DFT results

[r2SCAN] Rh Σ5 (001) twist GB (fcc) with Ni, segregation site: most open Rh, boundary area per solute atom = 0.72 nm² (remark: this method missed its lab check): segregation energy from a substitutional site in bulk Rh (negative if bound) = 0.06 eV